Computed values

Al [Fm-3m], cleavage through a sheet of Cd on Al sites in the (111) plane, 3.63 Cd per nm² or 1 per 4 primitive cells of the plane, neutral cell, cut between atomic planes 2.30 Å apart by PBEsol on rescaled r2SCAN geometries (remark: the same calculation in r2SCAN missed its lab check) => relaxed ΔW_sep per Cd atom (bulk-to-surface E_seg, negative if embrittling) -0.53 eV, relative change in relaxed work of separation with respect to the pure crystal -15.6 %